{"formula": "palladium gold tin antimonide PdAu2Sn2Sb2", "sg": "#12", "xc": "r²SCAN", "density of electronic states at ε_F [per eV per atom]": 0.43}
{"formula": "LaYC3", "sg": "I213", "xc": "r²SCAN", "average Bader charge of La [e]": 1.53, "average Bader charge of Y [e]": 1.72, "average Bader charge of C [e]": -1.08}
{"formula": "Be(IO3)2", "sg": "#15", "xc": "r2SCAN+rVV10 shifted to the HSE06 gap", "refractive index at 589 nm at 9° to the c axis": 1.88, "n_b(589 nm)": 1.93, "principal refractive index at 589 nm (axis close to the bc-plane normal)": 2.06}
{"formula": "niobium iridium selenide Nb2IrSe6", "sg": "#12", "xc": "r2SCAN+rVV10", "ε_2^inter(3 eV)": 11, "ε_2^inter(5 eV)": 10}